Y2ScPd9 (P4/mmm)
functional: r²SCAN
reflectance at 450 nm: 62 %
reflectance at 550 nm: 54 %
reflectance at 633 nm: 47 %
reflectance at 650 nm: 46 %

monoclinic Ca2Mn2Si2C (C2/m)
functional: r²SCAN
bare plasma frequency ωpl: 1.11 eV
root mean square (RMS) electron velocity on the Fermi surface: 2.15 ×10⁵ m/s
λ × ρ0: 92.1 ×10⁻¹⁶ Ω m²
ωp,min: 0.99 eV
max. plasma freq.: 1.22 eV
product of bulk resistivity and mean free path (ρ0λ) along the optimal axis: 79.1 ×10⁻¹⁶ Ω m²

monoclinic Mg8PtAg2 (C2/m)
functional: r²SCAN
C44: 37.2 GPa
C55: 17.7 GPa
C66: 22.0 GPa
C15: -7.6 GPa
C25: -0.2 GPa
C35: 6.4 GPa

rhombohedral CaScBi2 (R-3m)
functional: r2SCAN+rVV10
imaginary part of the interband dielectric function at 0.5 eV: 9.0
imaginary part of the interband dielectric function at 0.75 eV: 19
imaginary part of the interband dielectric function at 1 eV: 17
imaginary part of the interband dielectric function at 1.25 eV: 12
imaginary part of the interband dielectric function at 1.5 eV: 13
imaginary part of the interband dielectric function at 2 eV: 11

monoclinic K2LiTl3Cl6 (C2/m)
functional: r2SCAN+rVV10
energy spacing of the two uppermost valence bands: 0.08 eV

orthorhombic Sr2Rh3Ge2 (Pmma)
functional: r²SCAN
E_form: -0.63 eV per atom

K3TmSb2O6 (P-3m1)
functional: r²SCAN
electron density-of-states effective mass: 1.2 m0
300 K effective density of conduction-band states NC: 3.1e+19 cm^-3
energy offset of the second conduction band from the first: 1.14 eV
mh: 1.3 m0
valence-band density-of-states effective mass: 1.2 m0
effective density of states in the valence band at 300 K: 3.5e+19 cm^-3

monoclinic Rh5IrIn6 (P2/m)
functional: r²SCAN
density of states at the Fermi level: 0.32 per eV per atom

tetragonal HfPd6Cu (P4/mmm)
functional: r²SCAN
real dielectric function ε1(633 nm): 8.6
imaginary part of the dielectric function at 633 nm: 19

Zr3Mn2 (C2/c)
functional: r²SCAN
saturation magnetic polarisation Js: 0.56 T
DOS spin polarization at EF: -5 %

tetragonal ordered Na0.5Li0.5AgI2 (I-4)
functional: r2SCAN+rVV10 shifted to the HSE06 gap
refractive index in the long-wavelength limit: 1.92
optical permittivity ε_opt: 3.69
n(589 nm): 1.99
zero-frequency electronic birefringence Δn(0): 0.008
589 nm birefringence: 0.010
Abbe number: 20

LaPd2Si (Cmcm)
functional: r²SCAN
imaginary part of the interband dielectric function at 0.5 eV: 54
imaginary part of the interband dielectric function at 0.75 eV: 40
imaginary part of the interband dielectric function at 1 eV: 23
imaginary part of the interband dielectric function at 1.25 eV: 18
imaginary part of the interband dielectric function at 1.5 eV: 16
imaginary part of the interband dielectric function at 2 eV: 12

EuRh2P2 (I4/mmm)
functional: r²SCAN
Eu-5d N(EF) per eV per Eu atom: 0.35
Eu-4f N(EF) per eV per Eu atom: 0.95
Rh-4d N(EF) per eV per Rh atom: 0.93
P-3p N(EF) per eV per P atom: 0.28

ZrTa4S8 (P63/mmc)
functional: r²SCAN
density of states at the Fermi level: 0.084 per eV per atom

monoclinic LiZn2V3O8 (C2/c)
functional: r2SCAN+U
E_form: -2.29 eV per atom

rhombohedral ordered Rb0.5Li0.5BBr4 (R-3)
functional: r2SCAN+rVV10
atomic volume: 26.5 Å³/atom

orthorhombic Rb2LiTiSb2 (Ibam)
functional: r2SCAN+rVV10
energy above the hull (EAH): 0.0 meV per atom
cohesive energy (E_coh): 2.97 eV per atom
ρ: 4.02 g/cm^3
formation energy E_f calculated with spin–orbit coupling (SOC): -0.673 eV per atom

orthorhombic RbYMgTe3 (Cmcm)
functional: r2SCAN+rVV10
number of electrons in occupied 4p states per Rb atom: 6.0
occupied Rb 4p band center relative to the valence band maximum: -10.96 eV
number of electrons in occupied 4d states per Y atom: 1.8
number of electrons in occupied 5s states per Te atom: 1.8
occupied Te 5s band center relative to the valence band maximum: -10.09 eV
number of electrons in occupied 5p states per Te atom: 5.0

orthorhombic ThNi2P2 (Pnma)
functional: r²SCAN
C44: 75.9 GPa
C55: 57.6 GPa
C66: 83.4 GPa

hexagonal Pa2AgAl3 (P63/mmc)
functional: r²SCAN
number of electrons in occupied 3p states per Al atom: 2.0
mean energy of the filled aluminum 3p states measured from the Fermi level: -3.05 eV

tetragonal Pd7SnP2 (I4/mmm)
functional: r²SCAN
E_form: -0.52 eV per atom

trigonal Pt3Ag2Au (P-3m1)
functional: r²SCAN
unscreened plasma energy of the conduction electrons: 6.91 eV
unscreened plasma energy (minimum over polarisation directions): 5.12 eV
lowest plasmon energy ħω_pl: 23.72 eV
negative of the ratio of the real to the imaginary part of the permittivity at 633 nm: 0.57
solar absorptance of an opaque sample: 31 %
visible light transmittance of a 10 nm film: 28 %

cubic Sr2HfIrO6 (Fm-3m)
functional: r²SCAN
iridium site moment: 0.45 Bohr magnetons
oxygen site moment: 0.06 Bohr magnetons

orthorhombic TlClO4 (Pnma)
functional: r²SCAN
r2SCAN Eg w/o SOC: 5.35 eV